At the r2SCAN+D4 level, sulvanite Cu3NbTe4 shows a density of 6.35 g/cm³ and a formation energy with respect to competing phases of -84 meV/atom.
At the r²SCAN level, BrO4Y3 in Cmcm, orthorhombic shows a density of 4.93 g/cm³, a formation energy with respect to competing phases of 0 meV/atom and an atomization energy per atom of 6.76 eV/atom.
At the r2SCAN+rVV10 level, zincblende zinc sulfide shows a density of 4.18 g/cm³, a formation energy with respect to competing phases of -571 meV/atom and an atomization energy per atom of 3.35 eV/atom. In the lab, it shows a density of 4 g/cm³ (sphalerite, specific gravity) and a cohesive energy of 3.17 eV per atom (β, 298 K).
According to r²SCAN, BeEu2F2Si in R3m, rhombohedral has a density of 5.85 g/cm³, an atomization energy per atom of 4.65 eV/atom and a density of states at the Fermi level of 0.342 per eV per atom.